Computed values

transition-state theory on r2SCAN+rVV10 gives the reaction Mo(CO)6 → Mo(CO)5* + CO* at a full inhibitor layer of trimethylamine (bound by NMe3 → C3H8N* + ½ H2; 3.3 per nm²), less one molecule per cell, on bare Mo(110) (1.54 nm² cell, gas at 10 Pa) (remark: not checked against measurements; from a constrained structure, not a true saddle; the inhibitors move aside, over an unknown barrier; with estimated vibrations) a log10 of the reverse rate constant in s⁻¹ (250 °C) of 8.8 and a log10 of the reaction probability per collision (250 °C) of 0.0. HSE06 on r2SCAN+rVV10 geometries predicts that O-substituted zinc blende Ga0.75Sc0.25N, 12.5% on anion sites, with 4.17% of cation sites vacant to compensate (zero stress, one Ga34Sc12N42O6 special quasirandom structure (SQS)) (remark: this method missed its lab check) has a computed band gap (counting any defect levels) of 2.66 eV. DD-r2SCAN predicts that P(O) in monoclinic HfO2 (P2_1/c) (O site, CN = 4 (Hf), d_avg = 2.20 Å, M = 1 μB (q = +4), 0 μB (q = +3)) (remark: it has rearranged away from the named sites; one charge is never the lowest (negative U); the host also self-traps holes; such values missed their lab check) has a vertical emission energy if radiative (hole capture at charge +3) of 1.21 eV and a vertical photoionization energy (hole release from charge +4) of 3.19 eV. r2SCAN+rVV10 gives substoichiometric polar Pca2_1 HfO2 with uncompensated oxygen vacancies occupying 1.56% of the O sublattice (zero external stress, Hf32O63 periodic cell, one domain, index 1 for the long axis and 3 for the polar axis, pointing along P relative to fluorite) (remark: not checked against measurements) an elastic constant C44 of 99 GPa, an elastic constant C55 of 100 GPa and an elastic constant C66 of 142 GPa. one-shot HSE06 on r2SCAN+rVV10 orbitals and geometries predicts that a free-standing (111) film of 2 cation layers cut from polar orthorhombic (Pca21) ZrO2 (polar axis c, with 4 × (O replaced by 2 F) on each face per 46 Å² cell, faces named by its polarization as cut) (remark: not checked against measurements) has an energy of the crystal that it was cut from relative to the bulk monoclinic (P21/c) phase of 62.4 meV per cation. r2SCAN + transition-state theory predicts that H_i in a-In-Zn-O (In:Zn = 1:2) (independent structural model 4 with 156 atoms) (remark: a learned potential made the glass; the activation energy is too high, to judge by measurements) has a log10 of the defect's diffusivity in cm²/s (charge +1, at 100 °C) of -16.6, a log10 of the defect's diffusivity in cm²/s (charge +1, at 200 °C) of -13.4, a log10 of the defect's diffusivity in cm²/s (charge +1, at 300 °C) of -11.3 and a log10 of the defect's diffusivity in cm²/s (charge +1, at 400 °C) of -9.9. ωB97M-V//ωB97X-D3(BJ) gives the gas-phase protolysis Ir(EtCp)(cod) + HCOOH → Ir(HCOO)(cod) + EtCpH (EtCpH: 1-ethylcyclopentadiene, cod: 1,5-cyclooctadiene) (remark: this method missed its lab check on transition metals' reaction enthalpies) a reaction enthalpy at 298 K of 96.5 kJ/mol, a Gibbs energy of reaction at 100 °C and 1 bar of 88.7 kJ/mol, a Gibbs energy of reaction at 200 °C and 1 bar of 86.3 kJ/mol, a Gibbs energy of reaction at 300 °C and 1 bar of 83.9 kJ/mol and a Gibbs energy of reaction at 400 °C and 1 bar of 81.5 kJ/mol. PBE0-D3(BJ) gives the gas-phase reaction Al(MeCp)3 → Al(MeCp)2 + MeCp (remark: not checked against measurements) a bond dissociation enthalpy at 298 K of 257.0 kJ/mol and a reaction entropy at 298 K and 1 bar of 210 J/(mol K). r2SCAN predicts that Ca-doped m-HfO2 (P21/c), 3.12 cat% Ca, with 1.56% compensating O vacancies (in-plane lattice fixed to the polar phase's (001) plane at -3% biaxial strain, most stable orientation of this phase, one Hf31CaO63 special quasirandom structure) (remark: not checked against measurements) has an energy relative to the polar Pca21 film of -43.6 meV per formula unit. r2SCAN gives interstitial hydrogen in amorphous indium gallium zinc oxide (In:Ga:Zn = 1:4:1) (mean value for oxygen positions surrounded by 1 In, 2 Ga and 1 Zn) (remark: a learned potential made the glass; not checked against measurements) an energy relative to the average O site (charge +1) of 0.12 eV. ωB97M-V//r2SCAN+rVV10 gives pyrrole adsorbed on amorphous Al2O3 with 7.2 OH per nm² (coverage 0.90 per nm², intact) (remark: not checked against measurements; one small patch, and a learned potential made the glass; the surface is metastable, as it has a lower form; a bond of the surface opens) an adsorption energy (negative if bound) of -1.00 eV. r2SCAN predicts that Si(C) in 4H-SiC (4H polytype, charge +1, nearly C3v symmetry, atom: the defect's Si, with 4 Si as neighbours) (remark: may depend on the cell's size and k-points) has a single-atom (Einstein) wavenumber (stiffest axis, with all other atoms held) of 520 cm-1, a single-atom (Einstein) wavenumber (middle axis, with all other atoms held) of 481 cm-1 and a single-atom (Einstein) wavenumber (softest axis, with all other atoms held) of 405 cm-1. RPBE ΔSCF on r2SCAN+rVV10 geometries predicts that a surface Rh atom (bonded to 9 Rh, and to Si of the adsorbate; 0.1 Å above the adsorbate-free surface's top heavy atom) beside reacted SiMe2Cl2 (split into C2H6ClSi (on Rh) and Cl (on Rh)) on adsorbate-free Rh(111) (coverage 1.01 × 10¹⁴ cm⁻²) (remark: its lab check passed, but had no case like this; other products may be lower) has a core-level Rh 3d5/2 binding energy (from the Fermi level, calibrated to one measured line) of 307.06 eV and a core-level Rh 3d5/2 binding-energy shift (relative to the substrate's own line) of -0.15 eV. transition-state theory on ωB97M-V//r2SCAN+rVV10 with a CCSD(T) cluster correction predicts that the reaction O-H* + BBr3 → O-BBr2* + HBr (first ligand exchange) on α-cristobalite SiO2(101) with single silanols (one OH per surface Si) at 4.9 per nm² (periodic surface cell, 1.63 nm²) (remark: r2SCAN+rVV10 missed its lab check on barriers) has a log10 of the rate of crossing the barrier in s⁻¹ (from the gas at 1 Torr, per free site, 200 °C) of 4.4, a log10 of the rate of crossing the barrier in s⁻¹ (from the gas at 1 Torr, per free site, 300 °C) of 3.6, a log10 of the rate of crossing the barrier in s⁻¹ (from the gas at 1 Torr, per free site, 400 °C) of 3.1, a log10 of the rate constant of crossing the barrier in s⁻¹ (from the adsorbed state, 100 °C) of 8.1, a log10 of the rate constant of crossing the barrier in s⁻¹ (from the adsorbed state, 200 °C) of 9.0 and a log10 of the rate constant of crossing the barrier in s⁻¹ (from the adsorbed state, 300 °C) of 9.6. PBEsol + Boltzmann transport with electron-phonon scattering gives B2 AlNi (Pm-3m) (remark: the same calculation in r2SCAN missed its lab check) a phonon-limited resistivity at 295 K of 5.34 μΩ cm and an electron mean free path at 295 K, as ρλ over the phonon-limited resistivity of 13.6 nm. PBEsol with a finer k-mesh on r2SCAN+rVV10 geometries predicts that a shorted capacitor of wurtzite Al0.67Sc0.33N (0001) between Pt(111) electrodes (8 cation planes thick, ordered alloy with zigzag chains of the rarer cation, at -1% biaxial strain, fcc Pt strained to fit the film, abrupt single-domain model) (remark: the same calculation in HSE06 missed its lab check) has an electron barrier (interface that the polarization points away from) of 1.65 eV, an electron barrier (interface that the polarization points toward) of 1.99 eV, a hole barrier (interface that the polarization points away from) of 1.31 eV and a hole barrier (interface that the polarization points toward) of 0.97 eV. scalar-relativistic CCSD(T) predicts that the Co + Au system (two neutral atoms in free space) (pair energy minus the sum of the isolated-atom energies, lowest state found) (remark: not checked against measurements) has an interaction energy (0.35 Å apart) of 7592.4 eV, an interaction energy (0.9 Å apart) of 262.0 eV, an interaction energy (1 Å apart) of 162.3 eV, an interaction energy (1.1 Å apart) of 102.8 eV, an interaction energy (1.2 Å apart) of 65.69 eV and an interaction energy (1.3 Å apart) of 41.99 eV. RPBE//rev-vdW-DF2 predicts that the decomposition of chemisorbed or physisorbed CH3NH2 to surface-bound CH2NH2 and H on Hf/N-terminated HfN(100) (remark: the program warned about an electronic state) has an activation barrier from the adsorbed reactant of 1.61 eV and an energy of the transition state relative to the gas-phase reactant of 1.05 eV. vdW-DF2 predicts that GaEt3 adsorbed on bare TiN(111), ending in Ti (coverage 1.08 per nm², intact) (remark: at best metastable, as a reacted form is lower in r2SCAN+rVV10) has a shortest bond from adsorbate Ga to surface Ti of 2.78 Å. rev-vdW-DF2//r2SCAN+rVV10 gives the reaction O-H* + AlMe3 → O-AlMe2* + CH4 (first ligand exchange) on hydroxylated anatase TiO2(001), with 4.7 terminal OH per nm² (1.28 nm² cell) (remark: not checked against measurements; other bonds change too) a reaction energy (from the separated reactants to the separated products) of -2.33 eV and a reaction energy (from the separated reactants to the adsorbed products, before desorption) of -2.14 eV. vdW-DF2 gives SiMe3(OEt) adsorbed on bare RuO2(110) (coverage 0.85 per nm², intact) (remark: the same calculation in r2SCAN+rVV10 missed its lab check) an adsorption energy (negative if bound) of -1.39 eV. r2SCAN gives interstitial H in BN (F-43m) (charge +1) a Bader charge of N (one atom 1.0 Å from the defect's centre) of -1.79 e, a Bader charge of B (one atom 1.4 Å from the defect's centre) of 2.18 e, a Bader charge of N (one atom 1.7 Å from the defect's centre) of -2.18 e, a Bader charge of B (mean over 2 atoms 1.9 Å from the defect's centre) of 2.20 e, a Bader charge of N (mean over 4 atoms 2.3 Å from the defect's centre) of -2.20 e and a Bader charge of B (mean over 3 atoms 2.3 Å from the defect's centre) of 2.20 e. rev-vdW-DF2 predicts that the reaction cyclo[CH(SiCl3)CHCHCHCH]* → (Cp)* + SiCl3* on Ni-terminated δ-Ni2Si(100) (axes b < a < c) (remark: this method missed its lab check) has an activation barrier from the adsorbed reactant of 1.20 eV and an energy of the transition state relative to the gas-phase reactant of -1.01 eV. HISS gives O vacancy with 2 added Cl atoms near the amorphous SiO2/amorphous InGaZnO4 interface (at a depth of 0.8 Å in amorphous InGaZnO4 from interface 1) (remark: one site in one model; not checked against measurements) a binding energy (positive if bound) relative to 2 free Cl atoms (charge +1 before and after) of 4.30 eV.